Simulation summary

When TaLi5O5 (C2/m) is calculated with GGA-PBE (remark: doubtful), the electron effective mass is 0.97 m_e.
When NbAg3S4 (P-43m) is calculated with GGA-PBE, the electron effective mass is 1.43 m_e.
We ran GGA-PBE on titanium orthosilicate (Cmmm) and found that its electron effective mass is 0.85 m_e.
When CsNaH2O2 (Pm) is calculated with GGA-PBEsol, the electron effective mass is 0.49 m_e.
We ran optB88-vdW on KNbCl6 (F-43m) (remark: doubtful) and found that its electron effective mass is 1.53 m_e.
In the lab, unstrained SiC (zincblende, F-43m) shows an electron mass of 0.31 m_e. When 3C-SiC (F-43m) (-1.2% uniaxial strain along [001]) is calculated with GGA-PBEsol, the electron effective mass is 0.29 m_e.
We ran GGA-PBEsol on rhombohedral TaBiBa2O6 (+1.6% biaxial strain in the (0001) plane, other dimensions held) and found that its electron effective mass is 0.50 m_e.
When Zn2Cl3Br (P3m1) is calculated with LDA, the electron effective mass is 0.31 m_e.
When Hf2PbBaO6 (Pmm2) is calculated with GGA-PBEsol, the electron effective mass is 0.78 m_e.
When AsPN2I4 (Cm) is calculated with r²SCAN, the electron effective mass is 1.31 m_e.
We ran GGA-PBE on ordered Sc0.5In0.25Ga0.25N (Pmm2) (-0.5% biaxial strain in the (001) plane) and found that its electron effective mass is 0.48 m_e.
We ran r²SCAN on ordered AlTa0.5Nb0.5S4 (C2) (+3% biaxial strain in the (001) plane) and found that its electron effective mass is 0.76 m_e.
We ran GGA-PBEsol on InBPSb (R3m) and found that its electron effective mass is 0.33 m_e.
We ran r²SCAN+rVV10 on Ag2In2GeS6 (Cc) and found that its electron effective mass is 0.23 m_e.
When ideal β-cristobalite GeO2 (Fd-3m) is calculated with GGA-PBEsol, the electron effective mass is 0.33 m_e.
When K2PbSnF6 (P4/mmm) is calculated with GGA-PBEsol (remark: doubtful), the electron effective mass is 0.73 m_e.
When ordered Zr0.75Hf0.25O2 (C2/c) is calculated with GGA-PBE, the electron effective mass is 0.83 m_e.
We ran rev-vdW-DF2 on MgGe3O4 (Amm2) and found that its electron effective mass is 0.42 m_e.
When SnHf2Ba3O9 (Pmmm) (on the lattice of Ba3Ti2SnO9) is calculated with vdW-DF2, the electron effective mass is 0.43 m_e.
We ran PBEsol+D3 on orthorhombic silicon diselenide (-0.75% biaxial strain in the (001) plane) (remark: doubtful: it relaxed to a cell whose proportions differ from the given one's by over 8%) and found that its electron effective mass is 0.47 m_e.
When selenium disulfide (C2) is calculated with revPBE+D3(BJ) (remark: doubtful), the electron effective mass is 0.36 m_e.
We ran GGA-PBE on a 2D sheet of arsenic telluride and found that its electron effective mass is 1.21 m_e.
We ran LDA on K2NiF4-type dicalcium silicate (I4/mmm) (+2% biaxial strain in the (110) plane) and found that its electron effective mass is 0.62 m_e.
When ordered Na0.5Li0.5BaAs (P-62m) (+1.5% biaxial strain in the (10-10) plane) is calculated with GGA-PBE, the electron effective mass is 0.18 m_e.
We ran LDA on ordered Mg0.75Cd0.125Zn0.125S (Cmmm) and found that its electron effective mass is 0.31 m_e.
We ran GGA-PBE on Ti2PbBaO6 (Pm) (-1% biaxial strain in the (001) plane) and found that its electron effective mass is 0.74 m_e.
We ran GGA-PBEsol on ordered Na0.5Li0.5S (P63/mmc) (+3% biaxial strain in the (0001) plane, other dimensions held) and found that its electron effective mass is 0.39 m_e.
When Sn2ZnCd3SSe5 (P3m1) is calculated with GGA-PBE, the electron effective mass is 0.23 m_e.
We ran GGA-PBE on SnGeSeS3 (P1) and found that its electron effective mass is 0.38 m_e.
When B6N5P (Cm) (-1% biaxial strain in the (010) plane) is calculated with GGA-PBEsol, the electron effective mass is 0.42 m_e.
When SnTi2Sr3O9 (P4/mmm) is calculated with optB88-vdW, the electron effective mass is 0.63 m_e.
We ran LDA on ordered W0.5Mo0.5Se2 (P-6m2) (+2% biaxial strain in the (0001) plane, other dimensions held) and found that its electron effective mass is 0.68 m_e.